We ran HSE06 on triclinic Pd2F5 (space group P-1, triclinic) (remark: doubtful: the result may owe much to the strain of another method's geometry) and found that its mean density of states in a window of roughly ±0.4 eV centred on E_F is 0.243 states/eV per atom.

We ran mBEEF on orthorhombic Pd (palladium) (space group Cmcm, orthorhombic) and found that its mean density of states in a window of roughly ±0.4 eV centred on E_F is 1.751 states/eV per atom.

When a neutral Al-on-W antisite in Ti4WAl2C3 (space group R3m) (40-atom cell) is calculated with HSE06, the mean density of states in a window of roughly ±0.4 eV centred on E_F is 0.263 states/eV per atom.

When monoclinic Pt2IrS6 (space group C2/m, monoclinic) is calculated with vdW-DF-cx, the mean density of states in a window of roughly ±0.4 eV centred on E_F is 0.438 states/eV per atom.

When orthorhombic GaFeV2 (space group Ama2, orthorhombic) is calculated with PBEsol, the mean density of states in a window of roughly ±0.4 eV centred on E_F is 0.748 states/eV per atom.

When a Ta substitutional on Pd in tetragonal Pd2Ti (space group I4/mmm, tetragonal) (1 in 18) is calculated with r2SCAN+D3(BJ), the mean density of states in a window of roughly ±0.4 eV centred on E_F is 0.659 states/eV per atom.

When a Cu substitutional on Fe (site 2 of 3) in orthorhombic NiPt4Fe3 (space group Pmma, orthorhombic) (1 in 12) is calculated with r2SCAN+rVV10 (remark: doubtful: the cells may differ in a second way, such as a distortion that only some of them made, so their differences needn't come from the stated change), the mean density of states in a window of roughly ±0.4 eV centred on E_F is 0.582 states/eV per atom.

We ran PBEsol on Nb substituting for Zr in Ba2ZrRhO6 (space group Fm-3m) (1 in 4) and found that its mean density of states in a window of roughly ±0.4 eV centred on E_F is 0.423 states/eV per atom, its near-E_F spin polarization is -17.17 %, its net magnetic moment of the simulation cell (spin only) is 2.078 μB and its largest local spin magnetic moment μ_spin is 0.281 μB.

When a Cd substitutional on Sn in full-Heusler SnCo2Mn (25% Cd) is calculated with HSE12, the mean density of states in a window of roughly ±0.4 eV centred on E_F is 0.234 states/eV per atom, the near-E_F spin polarization is -23.44 %, the net magnetic moment of the simulation cell (spin only) is 31.99 μB and the largest local spin magnetic moment μ_spin is 4.295 μB.

We ran HSE06 on monoclinic La6GeTe3S2 (space group C2/m, monoclinic) and found that its mean density of states in a window of roughly ±0.4 eV centred on E_F is 0.372 states/eV per atom.

When monoclinic Ir3Y (space group C2/m, monoclinic) is calculated with r2SCAN, the mean density of states in a window of roughly ±0.4 eV centred on E_F is 0.836 states/eV per atom.

When an Al substitutional on Si in tetragonal Ag3SiTe4 (space group I-42m, tetragonal) (1 in 5) is calculated with r2SCAN+SOC, the mean density of states in a window of roughly ±0.4 eV centred on E_F is 0.475 states/eV per atom.

We ran HSE06 on Au substituting for Ag in Ca2AgIn (space group Fm-3m) (1 in 8) and found that its mean density of states in a window of roughly ±0.4 eV centred on E_F is 0.521 states/eV per atom.

When a Pd substitutional on Cu (8-fold site) in orthorhombic Cu3Sr5 (space group Fmmm, orthorhombic) (1 in 12) is calculated with HSE12s, the mean density of states in a window of roughly ±0.4 eV centred on E_F is 0.612 states/eV per atom.

When a neutral Sn vacancy in orthorhombic SnGe5 (space group Pmm2, orthorhombic) (24-atom cell) is calculated with r2SCAN, the mean density of states in a window of roughly ±0.4 eV centred on E_F is 0.217 states/eV per atom.

We ran HSE06 on orthorhombic Bi4PbAlSr2 (space group Pmma, orthorhombic) and found that its mean density of states in a window of roughly ±0.4 eV centred on E_F is 0.414 states/eV per atom.

We ran SOGGA on an In substitutional on Mo (site 1 of 2) in trigonal SnVMo2S8 (space group P3m1, trigonal) (1 in 6) and found that its mean density of states in a window of roughly ±0.4 eV centred on E_F is 0.348 states/eV per atom, its near-E_F spin polarization is -12.99 % and its largest local spin magnetic moment μ_spin is 0.739 μB.

When Rh substituting for Si in Fe5Si3 (space group P63/mcm) (16.7% Rh) is calculated with HSE06, the mean density of states in a window of roughly ±0.4 eV centred on E_F is 0.291 states/eV per atom, the near-E_F spin polarization is -31.51 %, the net magnetic moment of the simulation cell (spin only) is 27.88 μB and the largest local spin magnetic moment μ_spin is 3.249 μB.

When cubic Co2Hf (space group Fd-3m, cubic) is calculated with WC, the mean density of states in a window of roughly ±0.4 eV centred on E_F is 1.312 states/eV per atom.

When a S substitutional on Se (next to 4 Ca and 2 Y) in tetragonal YCaSe2 (space group P4/mmm, tetragonal) (5% S) is calculated with rMS-RPBEl, the mean density of states in a window of roughly ±0.4 eV centred on E_F is 0.301 states/eV per atom.

When a neutral O vacancy in trigonal IrScBaO6 (space group P312, trigonal) (27-atom cell) is calculated with LDA, the mean density of states in a window of roughly ±0.4 eV centred on E_F is 0.508 states/eV per atom, the near-E_F spin polarization is 15.26 %, the net magnetic moment of the simulation cell (spin only) is 5.878 μB and the largest local spin magnetic moment μ_spin is 1.283 μB.

When a Mo substitutional on vanadium (site 2 of 4) in monoclinic V4Ta3HfC8 (space group Pm, monoclinic) (1 in 8) is calculated with PBEsol, the mean density of states in a window of roughly ±0.4 eV centred on E_F is 0.415 states/eV per atom.

When ZrCoPt2 (space group I4/mmm) is calculated with PBEsol, the mean density of states in a window of roughly ±0.4 eV centred on E_F is 0.749 states/eV per atom, the near-E_F spin polarization is -51.04 % and the largest local spin magnetic moment μ_spin is 1.407 μB.

When a neutral Ti vacancy in rhombohedral AlTi2C (space group R-3m, rhombohedral) (28-atom cell) is calculated with LDA, the mean density of states in a window of roughly ±0.4 eV centred on E_F is 0.555 states/eV per atom.